First-principles data

tetragonal GdOCl in #129 | r2SCAN | Gd 5d orbital occupancy per atom: 1.2 | occupied Gd 5d band center relative to the valence band maximum: -2.19 eV | Gd 4f orbital occupancy per atom: 7.1 | occupied Gd 4f band center relative to the valence band maximum: -2.39 eV | O 2p orbital occupancy per atom: 4.8 | occupied O 2p band center relative to the valence band maximum: -1.45 eV
Sc3Ga2Al4 in C2/m | r2SCAN | C44: 79.1 GPa | C55: 55.8 GPa | C66: 76.9 GPa | C15: -10.9 GPa | C25: -0.1 GPa | C35: -22.4 GPa
RhAgZn2 in P4/mmm | r2SCAN | ⟨V_Bader⟩(Rh): 17.3 Å3 | ⟨V_Bader⟩(Ag): 16.1 Å3 | ⟨V_Bader⟩(Zn): 11.7 Å3
rhombohedral Li5Zr3S8 in #166 | r2SCAN | V/N: 17.8 Å³/atom
monoclinic Zr(NH2)2F2 in #12 | r2SCAN + SOC | valence-band spin splitting: 0.00 meV | linear spin-splitting coefficient for holes: 0.00 eV Å | conduction-electron spin splitting: 0.00 meV | spin-splitting coefficient α_CB: 0.00 eV Å
tetragonal CoPdIn2 in #123 | r2SCAN | ħω_p (intraband, unscreened): 6.22 eV | lowest principal unscreened plasma frequency: 5.30 eV | lowest plasmon frequency: 12.10 eV | α_s (opaque sample): 42 % | visible transmittance T_vis at a film thickness of 10 nm: 31 % | spectral extent of optical hyperbolicity: 0.00 eV
LaAu2Al2 in P4/nmm | r2SCAN | ħω_p (intraband, unscreened): 4.88 eV | lowest principal unscreened plasma frequency: 3.70 eV | lowest plasmon frequency: 12.10 eV | Q_LSP (−ε′/ε″) at 633 nm: 0.25 | α_s (opaque sample): 39 % | visible transmittance T_vis at a film thickness of 10 nm: 30 %
rhombohedral CaHgO2 in #166 | r2SCAN | abs(C_Q) for O: 8.29 MHz | O NQR frequency ν_NQR (highest line): 2.49 MHz
rhombohedral K6InSn2 in #166 | r2SCAN | average QTAIM charge of K: 0.68 e | average QTAIM charge of In: -0.75 e | average QTAIM charge of Sn: -1.65 e
Ca4RhAu3 in R-3m | r2SCAN | product of resistivity and electron mean free path along the least favourable axis: 12.5 ×10⁻¹⁶ Ω m²
trigonal CaSc3Al8 in #156 | r2SCAN | average QTAIM charge of Ca: 1.22 e | average QTAIM charge of Sc: 1.37 e | average QTAIM charge of Al: -0.67 e
tetragonal TiRh6Ga in #123 | r2SCAN | Ga 4p orbital occupancy per atom: 2.2 | occupied Ga 4p band center relative to the Fermi level: -3.97 eV